DFT-r2SCAN run on InMg2Sc (No. 38) finished: average Bader volume of Sc = 15.5 Å^3, average Bader volume of Mg = 12.3 Å^3, average Bader volume of In = 42.3 Å^3
DFT-r2SCAN run on Cs2TiO3 (Cmcm) finished: ΔHf = -2.6 eV per atom